reaction of OH⁻(aq) with the low-k SiOCH model cluster Si(CH₃)(OH)₂-OSiH₃ that cleaves the Si–O bond, no further explicit waters, etchant at 1 mol/L, associative path
functional: ωB97M-V/SMD//B3LYP-D4
remark: this method missed its lab check; with so few waters the separated reactants lie too high, so the etchant seems too reactive
Gibbs energy of the reactant complex relative to the separated reactants (25 °C): -47.0 kJ/mol
Gibbs energy of the first transition state relative to the separated reactants (Si-O forms, 25 °C): 9.4 kJ/mol
Gibbs energy of the intermediate relative to the separated reactants (adduct, 25 °C): -20.0 kJ/mol
Gibbs energy of the second transition state relative to the separated reactants (Si-O breaks, 25 °C): -10.1 kJ/mol
Gibbs energy of the product complex relative to the separated reactants (25 °C): -44.2 kJ/mol

aqueous Zn(OH)(H₂O)₂-SeH + OH⁻ reaction (Zn–Se cleavage, ZnSe cluster model), 3 more waters included explicitly, 1 mol dm⁻³ etchant, proceeds by hydrolysis
functional: ωB97M-V/C-PCM//B3LYP-D4
remark: this method missed its lab check; includes the metal's uptake of water; the metal may hold too few waters
Gibbs energy of the reactant complex relative to the separated reactants (25 °C): -50.5 kJ/mol
Gibbs energy of the transition state relative to the separated reactants (Zn-O forms and Zn-Se breaks, 25 °C): -9.4 kJ/mol
Gibbs energy of the product complex relative to the separated reactants (25 °C): -12.7 kJ/mol

aqueous cleavage of the Si-O bond of SiF-O at a corner of the prism Si6O9, on the edge between its two triangles, whose other corners bear H (a cluster model of SiO2) by HF2⁻, extra explicit waters: 3, etchant: 1 M, mechanism: associative
functional: r2SCAN-D4/SMD//B3LYP-D4
remark: this method missed its lab check
Gibbs energy of the reactant complex relative to the separated reactants (25 °C): 28.1 kJ/mol
Gibbs energy of the first transition state relative to the separated reactants (Si-F forms, 25 °C): 35.7 kJ/mol
Gibbs energy of the first intermediate relative to the separated reactants (adduct, 25 °C): 5.0 kJ/mol
Gibbs energy of the second transition state relative to the separated reactants (Si-F forms and H transfer, 25 °C): 14.2 kJ/mol
Gibbs energy of the second intermediate relative to the separated reactants (adduct, 25 °C): 5.7 kJ/mol
Gibbs energy of the third intermediate relative to the separated reactants (adduct, 25 °C): -4.0 kJ/mol

aqueous oxidation of the Si-Si bond of Si(OH)3-SiH2CH3 (a cluster model of carbon-doped silicon) by peracetic acid, reactants plus 3 explicit H2O, etchant conc. 1 M, multistep oxidative route
functional: ωB97M-V/SMD//B3LYP-D4
remark: this method missed its lab check
Gibbs energy of the reactant complex relative to the separated reactants (25 °C): 22.8 kJ/mol
Gibbs energy of the first transition state relative to the separated reactants (Si-O forms and H transfer, 25 °C): 71.6 kJ/mol
Gibbs energy of the first intermediate relative to the separated reactants (adduct, 25 °C): 65.8 kJ/mol
Gibbs energy of the second intermediate relative to the separated reactants (adduct, 25 °C): 46.2 kJ/mol
Gibbs energy of the third transition state relative to the separated reactants (Si-O forms, Si-Si breaks, O-O breaks and H transfer, 25 °C): 73.8 kJ/mol
Gibbs energy of the product complex relative to the separated reactants (25 °C): -551.5 kJ/mol

splitting of the silicon–hydrogen bond of SiH(GeH₃)(OH)–H (a cluster mimicking SiGe) by the OH⁻ anion in water, extra explicit waters: 3, etchant: 1 M, mechanism: associative
functional: DLPNO-CCSD(T)/CBS//B3LYP-D4 plus ωB97M-V/SMD solvation
remark: this method missed its lab check
Gibbs energy of the reactant complex relative to the separated reactants (25 °C): -17.6 kJ/mol
Gibbs energy of the first transition state relative to the separated reactants (Si-O forms, 25 °C): 48.6 kJ/mol
Gibbs energy of the first intermediate relative to the separated reactants (adduct, 25 °C): 0.3 kJ/mol
Gibbs energy of the second transition state relative to the separated reactants (Si-H breaks, 25 °C): 50.8 kJ/mol
Gibbs energy of the second intermediate relative to the separated reactants (with the bond broken and a new group on the center, 25 °C): 23.7 kJ/mol
Gibbs energy of the third transition state relative to the separated reactants (H transfer, 25 °C): 28.1 kJ/mol

the aqueous cleavage of the Si-O bond of Si(CH2NH2)(OH)2-OSiH3 (a cluster model of a low-k film or a silane's monolayer) by HF2⁻, 3 further explicit waters, etchant at 1 mol/L, associative path
functional: ωB97M-V/C-PCM//B3LYP-D4
remark: this method missed its lab check
Gibbs energy of the reactant complex relative to the separated reactants (25 °C): -12.5 kJ/mol
Gibbs energy of the first transition state relative to the separated reactants (Si-F forms, 25 °C): 10.0 kJ/mol
Gibbs energy of the intermediate relative to the separated reactants (adduct, 25 °C): -8.5 kJ/mol
Gibbs energy of the second transition state relative to the separated reactants (Si-O breaks, 25 °C): 30.7 kJ/mol
Gibbs energy of the product complex relative to the separated reactants (25 °C): 5.6 kJ/mol

TiF₃-OSi(OH)₃ (cluster model of titanium silicate) undergoing acid hydrolysis of its Ti-O bond by H₃O⁺ in water, 3 more waters included explicitly, 1 mol dm⁻³ etchant, proceeds by hydrolysis
functional: ωB97M-V/C-PCM//B3LYP-D4
remark: this method missed its lab check; includes the metal's uptake of water; the metal may hold too few waters; forms with a further bridge, which can be much lower, were left out
Gibbs energy of the reactant complex relative to the separated reactants (25 °C): -15.7 kJ/mol
Gibbs energy of the transition state relative to the separated reactants (Ti-O breaks, 25 °C): 37.2 kJ/mol
Gibbs energy of the product complex relative to the separated reactants (25 °C): -15.6 kJ/mol

the aqueous oxidation of the Ge-Si bond of GeH(SiH3)(OH)-SiH3 (a cluster model of SiGe) by H2O2 with NH3, 3 further explicit waters, etchant at 1 mol/L, its parts already together, multistep oxidation
functional: ωB97M-V/C-PCM//B3LYP-D4
remark: this method missed its lab check
Gibbs energy of the reactant complex relative to the separated reactants (25 °C): 25.5 kJ/mol
Gibbs energy of the first transition state relative to the separated reactants (Si-O forms and H transfer, 25 °C): 57.9 kJ/mol
Gibbs energy of the intermediate relative to the separated reactants (with the bond whole, 25 °C): 39.5 kJ/mol
Gibbs energy of the second transition state relative to the separated reactants (Ge-O forms, Ge-Si breaks, O-O breaks and 2 H transfers, 25 °C): 62.7 kJ/mol
Gibbs energy of the product complex relative to the separated reactants (25 °C): -418.0 kJ/mol

the aqueous cleavage of the Si-N bond of Si(NHSiH3)F2-NHSiH3 (a cluster model of silicon nitride) by water (helped by NH3), 3 further explicit waters, etchant at 1 mol/L, associative path
functional: PBE0-D3(BJ)/SMD//B3LYP-D4
remark: this method missed its lab check
Gibbs energy of the reactant complex relative to the separated reactants (25 °C): 25.5 kJ/mol
Gibbs energy of the first transition state relative to the separated reactants (Si-O forms and H transfer, 25 °C): 41.7 kJ/mol
Gibbs energy of the first intermediate relative to the separated reactants (adduct, 25 °C): -16.3 kJ/mol
Gibbs energy of the second transition state relative to the separated reactants (H transfer, 25 °C): 5.5 kJ/mol
Gibbs energy of the second intermediate relative to the separated reactants (adduct, 25 °C): 0.0 kJ/mol
Gibbs energy of the third intermediate relative to the separated reactants (adduct, 25 °C): 16.1 kJ/mol

reaction of Si(OH)₃–GeH₃ (model compound for SiGe) with HF and the H₃O⁺ ion that cleaves the Si–Ge linkage in water, with 3 extra water molecules treated explicitly, 1 mol L⁻¹ preassembled etchant, via an associative pathway
functional: PBE0-D3(BJ)/SMD//B3LYP-D4
remark: this method missed its lab check
Gibbs energy of the reactant complex relative to the separated reactants (25 °C): 16.5 kJ/mol
Gibbs energy of the first transition state relative to the separated reactants (Si-F forms and 2 H transfers, 25 °C): 67.1 kJ/mol
Gibbs energy of the first intermediate relative to the separated reactants (adduct, 25 °C): 48.7 kJ/mol
Gibbs energy of the second transition state relative to the separated reactants (Si-Ge breaks, 25 °C): 78.3 kJ/mol
Gibbs energy of the second intermediate relative to the separated reactants (with the bond broken and a new group on the center, 25 °C): 64.2 kJ/mol
Gibbs energy of the product complex relative to the separated reactants (25 °C): -82.6 kJ/mol

aqueous Ge-H hydrolysis of the SiGe model cluster Ge(GeH₃)(SiH₃)₂-H by H2O, direct mechanism in pure water, no adduct, 3 extra explicit H2O
functional: ωB97M-V/C-PCM//B3LYP-D4
remark: this method missed its lab check
Gibbs energy of the reactant complex relative to the separated reactants (25 °C): 33.3 kJ/mol
Gibbs energy of the transition state relative to the separated reactants (Ge-O forms, Ge-H breaks and H transfer, 25 °C): 218.5 kJ/mol
Gibbs energy of the product complex relative to the separated reactants (25 °C): 33.9 kJ/mol

oxidation of the Ge–H bond in the germanium cluster model GeH₂(GeH₃)-H by ClO⁻ in water, 3 additional explicit water molecules, 1 M etchant, single-step oxidation
functional: PBE0-D3(BJ)/SMD//B3LYP-D4
remark: this method missed its lab check
Gibbs energy of the reactant complex relative to the separated reactants (25 °C): 31.0 kJ/mol
Gibbs energy of the transition state relative to the separated reactants (Ge-O forms, H-O forms, Ge-H breaks and O-Cl breaks, 25 °C): 105.7 kJ/mol
Gibbs energy of the product complex relative to the separated reactants (25 °C): -311.8 kJ/mol

the aqueous cleavage of the W-O bond of WO2(OH)-OWO2OH (a cluster model of WO3) by oxalic acid, 3 further explicit waters, etchant at 1 mol/L, a path on which the metal first binds the new group
functional: ωB97M-V/SMD//B3LYP-D4
remark: this method missed its lab check; includes the metal's uptake of water; the metal may hold too few waters; forms with a further bridge, which can be much lower, were left out
Gibbs energy of the reactant complex relative to the separated reactants (25 °C): -29.1 kJ/mol
Gibbs energy of the first transition state relative to the separated reactants (W-O forms, 25 °C): -17.7 kJ/mol
Gibbs energy of the first intermediate relative to the separated reactants (with the bond whole and a new group other than water on the metal, 25 °C): -36.2 kJ/mol
Gibbs energy of the second intermediate relative to the separated reactants (with the bond whole and a new group other than water on the metal, 25 °C): -61.9 kJ/mol
Gibbs energy of the third transition state relative to the separated reactants (W-O breaks, 25 °C): -24.9 kJ/mol
Gibbs energy of the product complex relative to the separated reactants (25 °C): -41.0 kJ/mol

cleavage of the Ga–O bond by HF in water for the GaCl₂(H₂O)-OGa(OH)₂(H₂O) cluster model of Ga₂O₃, 3 additional explicit waters, etchant concentration 1 mol/L, via initial coordination of the entering group to the metal
functional: ωB97M-V/C-PCM//B3LYP-D4
remark: this method missed its lab check; includes the metal's uptake of water; the metal may hold too few waters; forms with a further bridge, which can be much lower, were left out
Gibbs energy of the reactant complex relative to the separated reactants (25 °C): -14.8 kJ/mol
Gibbs energy of the first transition state relative to the separated reactants (Ga-F forms, 25 °C): 1.9 kJ/mol
Gibbs energy of the intermediate relative to the separated reactants (with the bond whole and a new group other than water on the metal, 25 °C): -22.0 kJ/mol
Gibbs energy of the second transition state relative to the separated reactants (Ga-O breaks, 25 °C): -5.9 kJ/mol
Gibbs energy of the product complex relative to the separated reactants (25 °C): -6.2 kJ/mol

H₃O⁺-assisted hydrolysis of Sn(OH)F₂–OSn(OH)₃ (a cluster mimicking SnO₂) at the Sn–O bond in water, 3 more waters included explicitly, 1 mol dm⁻³ etchant, proceeds by hydrolysis
functional: r2SCAN-D4/SMD//B3LYP-D4
remark: this method missed its lab check; includes the metal's uptake of water; the metal may hold too few waters; forms with a further bridge, which can be much lower, were left out
Gibbs energy of the reactant complex relative to the separated reactants (25 °C): -142.3 kJ/mol
Gibbs energy of the transition state relative to the separated reactants (Sn-O breaks, 25 °C): -79.6 kJ/mol
Gibbs energy of the product complex relative to the separated reactants (25 °C): -107.5 kJ/mol

aqueous cleavage of the Si-C bond of Si(OH)2-CH2 in the ring Si(OH)2CH2(SiH2CH2)2 (a cluster model of SiC or SiCO) by HF2⁻, extra explicit waters: 3, etchant: 1 M, mechanism: associative
functional: r2SCAN-D4/SMD//B3LYP-D4
remark: this method missed its lab check
Gibbs energy of the reactant complex relative to the separated reactants (25 °C): 8.1 kJ/mol
Gibbs energy of the first transition state relative to the separated reactants (Si-F forms, 25 °C): 72.9 kJ/mol
Gibbs energy of the intermediate relative to the separated reactants (adduct, 25 °C): 52.8 kJ/mol
Gibbs energy of the second transition state relative to the separated reactants (Si-C breaks and 3 H transfers, 25 °C): 140.5 kJ/mol
Gibbs energy of the product complex relative to the separated reactants (25 °C): -86.1 kJ/mol